First-principles data

r2SCAN run on FeCo4Al (space group C2/m) finished: B0 = 180 GPa
r2SCAN+rVV10 run on monoclinic Rb2ZrSb2Te6 (space group C2/m, No. 12) finished: B0 = 26 GPa